In3ZnCa2 (Pmm2) by r2SCAN meta-GGA -> absorption of a small sphere in water (400 to 700 nm) 22 μm²/μm³, absorption of a small sphere in water (700 to 1350 nm) 3.3 μm²/μm³